Pb4SSe2Te (space group Cm), -0.75% biaxial strain in the (100) plane by PBEsol (remark: doubtful: the gap is so narrow that the bands may be inverted) -> CBM effective mass 0.11 m0
Sn2BiLiO6 (space group R3), at 8 GPa by PBEsol -> cell parameter a 5.480 Å, c 13.69 Å, mass per unit volume 7.686 g/cm³, average nearest-neighbor distance 2.066 Å, minimum first-shell distance around O 2.009 Å, distance from oxygen to the furthest atom in its first coordination sphere 2.409 Å